Computed values

Crystal  Symmetry  Case  Method  Remark  Result  observed
diopside (calcium magnesium metasilicate)  No. 15  (111̄) surface  DFT-r2SCAN  -  surface energy per unit area 1.22 J m-2  -
MgNi₂O₄  No. 141  (001) surface  r2SCAN+U+rVV10  may be polar  surface energy per unit area 1.38 J m-2  -
δ′-Ti2N  I41/amd  (100) surface  the study of adsorption in HSE06+D4 (starting from r2SCAN's structures)  -  ΔE_ads of O (HSE06-D4) -3.26 eV  -
shortite Na₂Ca₂(CO₃)₃  -  (011) surface  r2SCAN+rVV10  may be polar  surface energy per unit area 1.02 J m-2  -
Ta₂PtSe₇  No. 12  (100) surface  r2SCAN+rVV10  -  surface energy per unit area 0.19 J m-2  -
La2BeGa2O7  P-421m  -  DFT-HSE06  -  calculated band gap 5.53 eV  -
Ag₃Hf₂F₁₄  No. 2  -  DFT-r2SCAN  -  net magnetization 0.00 μB per atom  -
Mg2Cd3Se5  Cmc21  (100) surface  DFT-r2SCAN  -  surface energy per unit area 0.35 J m-2  -
ScCoSn  Pnma  (101) surface  DFT-r2SCAN  on (101), O next to Sc, H to Co and Sc  dissociation barrier of adsorbed H₂O (r2SCAN) 0.33 eV; energy of the H₂O dissociation transition state with the r2SCAN functional -0.645 eV  -
CaBi2Te4  R-3m  -  G₀W₀@r2SCAN (with r2SCAN's spin-orbit coupling added)  -  calculated minimum direct band gap (G0W0+SOC) 0.59 eV; calculated ΔEg (direct minus fundamental, SOC-corrected G0W0) 0.00 eV  -
Y2Ti3O9  Pnma  -  DFT-HSE06  -  calculated Eg (direct) 3.91 eV; calculated SOC-corrected band gap 3.88 eV  -
CaMn₃(P₂O₇)₂  No. 14  (101̄) surface  r2SCAN+U  -  surface energy per unit area 0.80 J m-2  -
ErNiAl  No. 189  -  DFT-r2SCAN  -  rms Fermi velocity 3.97 10⁵ m/s; Drude plasma frequency for E ∥ a 3.43 eV; Drude plasma frequency for E ∥ b 3.43 eV; plasma frequency ωp along c 5.35 eV  -
moissanite-6H (silicon carbide)  -  Mg substituting for Si (Mg_Si)  r2SCAN, against HSE06's band edges  -  min(ET − EV, EC − ET) for the deepest defect level 1.40 eV  -
CaPdSn  No. 62  H at an interstitial site (Hᵢ)  DFT-r2SCAN  -  binding energy of an extra hydrogen atom to the host lattice 0.07 eV; effective volume of one added hydrogen atom 2.1 Å^3; ΔM_tot of the cell on adding one H atom 0.00 Bohr magnetons  -
LuNi  No. 62  -  r2SCAN+rVV10  -  shear elastic modulus 32 GPa; elastic modulus (E) 86 GPa  -
Be₂GeSiN₄  No. 31  -  DFT-HSE06  -  calculated band gap 5.88 eV  -
Lu₃CuO₆  No. 2  -  r2SCAN+U  -  shear elastic modulus 76 GPa; elastic modulus (E) 197 GPa  -
BaLa₂ZnO₅  No. 140  -  DFT-HSE06  -  calculated Eg (direct) 4.92 eV  -
RuAsTe  No. 14  -  r2SCAN+rVV10  -  density 8.52 g/cc; formation energy ΔEcp relative to the most competing phases -51 meV per atom; cohesive energy of the solid 4.58 eV per atom  density 8.58 g/cm³ (arsenopyrite type, 298 K, X-ray density)
Hf₂(CN₂)N₂  No. 164  -  DFT-HSE06  -  mean atomic volume 12.3 Å3/atom  -
ordered GaTe₀.₅S₂.₅  No. 1  -  r2SCAN+rVV10  -  net magnetization 0.00 μB per atom  -
wurtz-kesterite Li₂ZnSnSe₄  -  -  DFT-r2SCAN  -  r2SCAN high-frequency relative permittivity 5.43  -
PbY2O2  I4/mmm  (001) surface  DFT-r2SCAN  -  surface energy per unit area 1.16 J m-2  -